First-principles data

AlZr (space group P4/mmm), uniaxial strain ∥ [001]: +0.8% / LDA / cell volume per atom 18.4 Å³ per atom
HgZnSe2 (space group P3m1), +0.5% biaxial strain in the (0001) plane / PET-OMAD-S (machine-learned potential) / cell volume per atom 25.6 Å³ per atom
Pb2Si (space group Imm2), under an applied pressure of 4 GPa / PBEsol / cell volume per atom 30.4 Å³ per atom
AsGa4P3 (space group Amm2) / GFN1-xTB (tight binding) / cell volume per atom 22.8 Å³ per atom
ScB2AlN4 (space group P-42m) / PBE / cell volume per atom 9.0 Å³ per atom
Pd2SeTe (space group P-6m2), +1% equibiaxial strain in (0001) / PET-MAD-S 1.6 (machine-learned potential) / cell volume per atom 20.4 Å³ per atom
Hf2V (space group P-3m1), under an applied pressure of 1 GPa / PBE / cell volume per atom 19.7 Å³ per atom
AlB3P4 (space group P-43m) / r2SCAN / cell volume per atom 13.9 Å³ per atom
MoN2Zr (space group P-6m2) / PET-OMAD-S (machine-learned potential) / cell volume per atom 10.7 Å³ per atom
Al6AsP5 (space group Pm) / PET-OMAD-S (machine-learned potential) / cell volume per atom 20.8 Å³ per atom
La2O9V2 (space group C2/m), under an applied pressure of 5 GPa / SevenNet-l3i5 (machine-learned potential) / cell volume per atom 13.1 Å³ per atom
HfZr4N5 (space group Immm) / PBE / cell volume per atom 12.1 Å³ per atom